First-principles data

Calculations on a Cr2AlC(0001) contact on CuAlTe2(110) with r2SCAN+rVV10 with HSE06 band edges (remark: this method failed a lab check: a barrier's change between two metals on one substrate) yield an electron Schottky barrier of 0.962 eV and a hole Schottky barrier of 1.15 eV.
With r2SCAN+rVV10 with HSE06 band edges, we obtain for the Ni(001)/bixbyite-type Y2O3(110) interface an electron Schottky barrier of 2.26 eV.
Calculations on a TaB2(10-12) contact on BP(100), fit 2 with r2SCAN+rVV10 with HSE06 band edges (remark: this method failed a lab check: a barrier's change between two metals on one substrate) yield an electron Schottky barrier of 1.26 eV and a hole Schottky barrier of 0.689 eV.
Calculations on a Fe(110) contact on hexagonal BN(0001) with r2SCAN+rVV10 with HSE06 band edges (remark: this method failed a lab check: a barrier's change between two metals on one substrate) yield an electron Schottky barrier of 2.48 eV and a hole Schottky barrier of 3.04 eV.
With r2SCAN+rVV10 with HSE06 band edges, we obtain for an YPd3(100) contact on MgO(100) (remark: this method failed a lab check: a barrier's change between two metals on one substrate) an electron Schottky barrier of 3.56 eV and a hole Schottky barrier of 3.14 eV.
With r2SCAN+rVV10 with HSE06 band edges, we obtain for a V(110) contact on Gd3BiO3(20-1) (remark: this method failed a lab check: a barrier's change between two metals on one substrate; 4f levels left out) an electron Schottky barrier of 0.919 eV and a hole Schottky barrier of -0.298 eV.
Calculations on a RuAl(110) contact on cubic ZnS(110) with r2SCAN+rVV10 with HSE06 band edges (remark: this method failed a lab check: a barrier's change between two metals on one substrate) yield an electron Schottky barrier of 1.04 eV and a hole Schottky barrier of 2.36 eV.
Calculations on the Pt(001)/Ca-terminated orthorhombic perovskite-type CaZrO3(010) interface with r2SCAN+rVV10 with HSE06 band edges yield an electron Schottky barrier of 2.55 eV.
Calculations on a LaCu2(10-11) contact on hexagonal GaN(10-10) with r2SCAN+rVV10 with HSE06 band edges (remark: this method failed a lab check: a barrier's change between two metals on one substrate) yield an electron Schottky barrier of 1.26 eV and a hole Schottky barrier of 1.94 eV.
With r2SCAN+rVV10 with HSE06 band edges, we obtain for an Au(100) contact on ZnGa2O4(100) (remark: this method failed a lab check: a barrier's change between two metals on one substrate) an electron Schottky barrier of 0.419 eV and a hole Schottky barrier of 4.00 eV.
Calculations on a Gd2BiO2(001) contact on RbF(100) with r2SCAN+rVV10 with HSE06 band edges (remark: this method failed a lab check: a barrier's change between two metals on one substrate; 4f levels left out) yield an electron Schottky barrier of 0.208 eV and a hole Schottky barrier of 7.53 eV.
With r2SCAN+rVV10 with HSE06 band edges, we obtain for an Os(10-11) contact on tetragonal ZrO2(001), fit 2 (remark: this method failed a lab check: a barrier's change between two metals on one substrate) an electron Schottky barrier of 1.72 eV and a hole Schottky barrier of 3.97 eV.
With r2SCAN+rVV10 with HSE06 band edges, we obtain for P63/mmc Ti3Al(0001) on P-3m1 CaO2H2(0001) (remark: this method failed a lab check: a barrier's change between two metals on one substrate) an electron Schottky barrier of 1.58 eV and a hole Schottky barrier of 4.56 eV.
With r2SCAN+rVV10 with HSE06 band edges, we obtain for I41/amd Mo2N(001) on C2/m Ga2O3(100) (remark: this method failed a lab check: a barrier's change between two metals on one substrate) an electron Schottky barrier of -0.0497 eV and a hole Schottky barrier of 4.22 eV.
Calculations on a TiW(111) [bcc (111)] contact on Cs2TeBr6(111) with r2SCAN+rVV10 with HSE06 band edges (remark: this method failed a lab check: a barrier's change between two metals on one substrate) yield an electron Schottky barrier of 0.413 eV and a hole Schottky barrier of 2.02 eV.
Calculations on a Pt(110) contact on YCrO3(001) with r2SCAN+rVV10 with HSE06 band edges (remark: this method failed a lab check: a barrier's change between two metals on one substrate) yield an electron Schottky barrier of 2.96 eV and a hole Schottky barrier of 1.47 eV.
Calculations on the NbSe2/PdSe2 monolayer junction with r2SCAN+rVV10 with HSE06 band edges (remark: this method failed a lab check: a barrier's change between two contacts, against spectra) yield an electron Schottky barrier of 1.68 eV and a hole Schottky barrier of 0.566 eV.
Calculations on the interface between P2Si2O9 and GaN with r2SCAN with hybrid band edges (remark: a learned potential made the glass; this method failed a lab check: barrier for electrons) yield a conduction band offset of P2Si2O9 with respect to GaN of 4.27 eV.
With r2SCAN+rVV10 with HSE06 band edges, we obtain for a Ni3Si(100) contact on MgS(100) (remark: this method failed a lab check: a barrier's change between two metals on one substrate) an electron Schottky barrier of 0.819 eV and a hole Schottky barrier of 3.02 eV.
With r2SCAN+rVV10 with HSE06 band edges, we obtain for monolayer ZrNCl on Ca2N (remark: the sheet didn't stay whole; this method failed a lab check: a barrier's change between two contacts, against spectra) an electron Schottky barrier of -0.477 eV and a hole Schottky barrier of 3.36 eV.
With r2SCAN with HSE06 band edges, we obtain for the Ti5Si3/ZnS(110) contact (remark: this method failed a lab check: a barrier's change between two contacts on one III–V crystal; this method failed a lab check: a barrier's change between two nitrides or other such compounds on Si or Ge) an electron Schottky barrier of 1.18 eV and a hole Schottky barrier of 2.18 eV.
Calculations on the Cu3Au(111)/HfO2(001) (tetragonal zirconia type) interface with r2SCAN+rVV10 with HSE06 band edges yield an electron Schottky barrier of 1.84 eV.
With r2SCAN with HSE06 band edges, we obtain for the Ta/ZnS(001) contact (remark: this method failed a lab check: a barrier's change between two contacts on one III–V crystal; this method failed a lab check: a barrier's change between two nitrides or other such compounds on Si or Ge) an electron Schottky barrier of 1.10 eV and a hole Schottky barrier of 2.26 eV. As measured, Ta on ZnS has a Schottky barrier for electrons of 1.1 eV (300 K, n-type, highest reported value).
With r2SCAN+rVV10 with HSE06 band edges, we obtain for a Co2Si(100) contact on In2O3(100) (remark: this method failed a lab check: a barrier's change between two metals on one substrate) an electron Schottky barrier of -0.165 eV and a hole Schottky barrier of 2.77 eV.
Calculations on a Pd3S(001) contact on GaP(110) with r2SCAN+rVV10 with HSE06 band edges (remark: this method failed a lab check: a barrier's change between two metals on one substrate) yield an electron Schottky barrier of 1.44 eV and a hole Schottky barrier of 0.770 eV.
With r2SCAN+rVV10 with HSE06 band edges, we obtain for W(110) on SrHfO3(001) (orthorhombic perovskite structure) an electron Schottky barrier of 1.63 eV.
With r2SCAN+rVV10 with HSE06 band edges, we obtain for P63/mmc Co(0001) on P63mc PbI2(0001) [4H polytype] (remark: this method failed a lab check: a barrier's change between two metals on one substrate) an electron Schottky barrier of -0.350 eV and a hole Schottky barrier of 2.55 eV.
With r2SCAN with hybrid band edges, we obtain for amorphous AlGaO3 on GaN (remark: a learned potential made the glass; this method failed a lab check: barrier for electrons) a conduction band offset of AlGaO3 with respect to GaN of 1.22 eV.
Calculations on a ScB2(10-11) contact on CaO(100) with r2SCAN+rVV10 with HSE06 band edges (remark: this method failed a lab check: a barrier's change between two metals on one substrate) yield an electron Schottky barrier of 1.97 eV and a hole Schottky barrier of 3.34 eV.
With r2SCAN+rVV10 with HSE06 band edges, we obtain for Ta(110) on La2O3(0001) (A-type sesquioxide structure) an electron Schottky barrier of 1.09 eV.
With r2SCAN+rVV10 with HSE06 band edges, we obtain for monolayer PtTe2 on NiSi2(110) (remark: this method failed a lab check: a barrier's change between two contacts, against spectra) an electron Schottky barrier of 0.817 eV and a hole Schottky barrier of -0.166 eV.
Calculations on monolayer SnSe on Os(10-10) with r2SCAN+rVV10 with HSE06 band edges (remark: the sheet didn't stay whole; this method failed a lab check: a barrier's change between two contacts, against spectra) yield an electron Schottky barrier of 0.639 eV and a hole Schottky barrier of 0.906 eV.